First-principles data

Crystal  Space group  Theory  DOS within ~0.2 eV of E$_F$ [states/eV per atom]
SnGe  Cm  r2SCAN  0.395